Simulation summary

## otherwise clean GaAs(111)B-2×2, reaction CH3* → CH3(g) (desorption of a radical) at a surface As adatom, a neighbouring As bears nothing, 1.66 nm² cell
HSE06-D3(BJ)//r²SCAN+rVV10 results
remark: not checked against measurements
energy of desorption: 0.90 eV

## near-interface Ge vacancy in a pseudomorphic Si₀.₅Ge₀.₅/Si(001) heterostructure, 4.9 Å into the Si0.5Ge0.5 from interface 1, at a site bonded to 2 Ge + 2 Si
HISS results
remark: one site in one model; the same calculation in HSE06 missed its lab check
E(0/-1) − EV, with EV of Si₀.₅Ge₀.₅: 0.52 eV
E(-1/-2) − EV, with EV of Si₀.₅Ge₀.₅: 0.80 eV